Calculated properties

[DFT (r2SCAN)] Cd3SeTe2 (C2, No. 5): density of states within about 0.4 eV of the Fermi level = 0.019 states/eV per atom